Simulation summary

[PBEsol on r2SCAN+rVV10 geometries] perovskite SrTiO₃ with 1 La and 1 Na both substituting for Sr per 4 formula units, most favorable arrangement found, cell and ions relaxed, space group P1, referred to pseudo-cubic axes a ≤ b ≤ c (remark: not checked against measurements; its symmetry isn't settled): mean Born effective charge of Sr along a = 2.47 e, mean Born effective charge of Sr along b = 2.48 e, mean Born effective charge of Sr along c = 2.60 e, mean Born effective charge of Na along a = 1.16 e, mean Born effective charge of Na along b = 1.19 e, mean Born effective charge of Na along c = 1.19 e